1. vapor-phase conversion of Ru(CH2CHCH2)2 into Ru(CH2CHCH2)2(NH2)2 via N2H4 oxidative addition: ωB97X-D3(BJ) interatomic distance across the former N–N bond in the product 2.51 Å, Mayer bond index of the former N–N bond in the product 0.06, d(Ru–N) of the new bond in the product 1.94 Å, Ru–N Mayer bond order in the product (new bond) 0.85, partial charge on the product's ruthenium atom (Hirshfeld scheme) 0.49 e